- monoclinic Br₆Ca₂Pb (C2/m), two-dimensional structure, 1L: LDA (remark: doubtful: it includes the strain energy of another functional's geometry) enthalpy of formation -1.95 eV atom⁻¹
- tetragonal Pt₈Sn (I4/mmm): mBEEF (remark: doubtful: it includes the strain energy of another functional's geometry) enthalpy of formation -0.16 eV atom⁻¹
- monoclinic Se₈SnTi₂Zr (P2/m), two-dimensional structure, 1L: r2SCAN+D3(BJ) enthalpy of formation -1.01 eV atom⁻¹
- orthorhombic Ag₃Al₂Ga (Pmmn): r2SCAN-L (remark: doubtful: it includes the strain energy of another functional's geometry) enthalpy of formation 0.01 eV atom⁻¹
- hexagonal N₂W (P6₄22): PBEsol enthalpy of formation -0.21 eV atom⁻¹
- rhombohedral Co₃Fe₃Ni₂ (R3̄m): r2SCAN+rVV10 (remark: doubtful: it includes the strain energy of another functional's geometry) enthalpy of formation 0.02 eV atom⁻¹
- orthorhombic FeHf₃ (Cmcm): r2SCAN enthalpy of formation -0.01 eV atom⁻¹
- tetragonal BiTiZn (I4/mmm): LDA (remark: doubtful: it includes the strain energy of another functional's geometry) enthalpy of formation -0.15 eV atom⁻¹
- LuSc3C3 (Cc): PET-OMat-S (machine-learned potential) enthalpy of formation -0.48 eV atom⁻¹
- trigonal AlCu₆La₂ (P3̄m1): PET-OMat-S (machine-learned potential) enthalpy of formation -0.19 eV atom⁻¹
- cubic Co₄IrTi (F4̄3m): r2SCAN (remark: doubtful) enthalpy of formation -0.27 eV atom⁻¹
- tetragonal GeTaTi₂ (P4/mmm): PBEsol enthalpy of formation -0.42 eV atom⁻¹
- orthorhombic MgTe₂Zn (Pnma): PET-OMat-S (machine-learned potential) enthalpy of formation -0.59 eV atom⁻¹
- monoclinic Hf₂Mn₂S₈Zr (C2): HSE06 enthalpy of formation -1.53 eV atom⁻¹
- quaternary Heusler CrFeCoGe (F-43m): OFR2 (remark: doubtful: it includes the strain energy of another functional's geometry) enthalpy of formation -0.07 eV atom⁻¹
- hexagonal PbYbZn (P6₃mc): LDA (remark: doubtful: it includes the strain energy of another functional's geometry) enthalpy of formation -0.47 eV atom⁻¹